Computed values

Task: estimate the DFT (r2SCAN) result for RhYGe (101) (Pnma, no. 62).
Answer: work function 2.96 eV

Task: estimate the r²SCAN+rVV10 result for FeMn3S6 (P1, no. 1).
Answer: bulk modulus 35 GPa

Task: estimate the DFT (r2SCAN) result for Sc5S2 (C2/c, no. 15).
Answer: elongation of the equilibrium shape 1.09, flatness of the equilibrium shape 1.03, share of the equilibrium shape on its main form of face 13 %, mean surface energy of the equilibrium shape 1.163 J/m², formation energy of a 5 nm particle -0.935 eV per atom and sphericity of the equilibrium shape 0.96

Q: What does r²SCAN+U, scaled to measurement give for scheelite WCaO4?
A: The energy of Mn²⁺'s emission from r2SCAN+U is 2.27 eV.